Simulation summary

transition-state theory on RPBE//r2SCAN+rVV10 predicts that the reaction PH3(g) → PH2* + H* (dissociative adsorption; PH2 goes to the Ga atom and H to the P atom) at two bonded surface atoms (bare Ga and bare P) on clean In0.5Ga0.5P(110) surface (1.36 nm² cell) (remark: r2SCAN+rVV10 missed its lab check on barriers; one random arrangement of the alloy) has a log10(rate/s⁻¹) per free site from the gas at 1 Torr, 400 °C of -4.6, a log10(rate/s⁻¹) per free site from the gas at 1 Torr, 550 °C of -3.2 and a log10(rate/s⁻¹) per free site from the gas at 1 Torr, 700 °C of -2.2.
r2SCAN+rVV10//rev-vdW-DF2 predicts that the reaction SiO* → O* + Si* on Mo(110) precovered with 10.7 O per nm² (1.12 nm² cell) (remark: the same calculation in rev-vdW-DF2 missed its lab check on clean surfaces' barriers; the layer has a lower arrangement that the search missed; the saddle has no imaginary mode on a rigid slab; the layer rearranges into a higher form than its reference, and a lower one may exist; any barrier to entering the layer is left out) has an apparent activation energy relative to the gas-phase reactant of -2.43 eV.